First-principles data

Formula  Space group  Case  Method  Remark  Migration barrier at -2% biaxial strain in the (001) plane [eV]
4H-silicon carbide  -  Ru_i migration, path: the lowest for long-range travel within one plane, charge 0  r²SCAN  a rival form or path lies close; it may have changed its form; not checked against measurements  1.666
α-alumina  -  Si_i migration, path: the lowest for long-range travel, charge +4  r²SCAN  depends on the cell's size; a rival form or path lies close; it may have changed its form; not checked against measurements  2.805
ferroelectric orthorhombic hafnium oxide  -  Ti_i migration, path: the lowest for long-range travel along one line, charge +4  r²SCAN  it may have changed its form; not checked against measurements  2.408
θ-TaN  P-6m2  Mn migration by the vacancy mechanism, path: the lowest for long-range travel within one plane, on Ta's site, paired with a vacancy of Ta  PBEsol  a rival form or path lies close; a doubtful electronic state; it may have changed its form; not checked against measurements  3.344
alpha-quartz silica  P3221  Zr_i migration, path: the lowest for long-range travel along one line, charge +2  r²SCAN  a rival form or path lies close; the supercell may bias an open shell's anisotropy; it may have changed its form; not checked against measurements  0.592
C54-titanium disilicide  -  C_i migration, path: the lowest for long-range travel along one line  PBEsol  a rival form or path lies close; it may have changed its form; not checked against measurements  1.686
monoclinic zirconia  -  vacancy-mediated C diffusion on the O sublattice, path: the lowest for long-range travel along one line, charge 0  r²SCAN  a rival form or path lies close; it may have changed its form; not checked against measurements  2.174